tetragonal ZrSn₃O₈ (I4̄2m); MS2 (remark: doubtful: it includes the strain energy of another functional's geometry); ZrO₂–SnO₂ mixing energy (P42/nmc endmembers as reference): -6.578 meV per atom